Computed values

HSE06 predicts that SnSiC4N8 (space group P-43m, #215) (remark: doubtful: the cell and its end members may not have kept one structure) has an excess enthalpy over a mechanical mixture of Pn-3m SiC2N4 and Pn-3m SnC2N4 of -0.736 meV atom⁻¹.